Calculated properties

[r²SCAN+rVV10] monoclinic Hf₂ZrS₄Se₂ (Cm) (remark: doubtful: it includes the strain energy of another functional's geometry): energy of mixing ΔE_mix (reference states: Hf₃S₄Se₂ and Zr₃S₄Se₂, both in space group P31m) = 0.552 meV/atom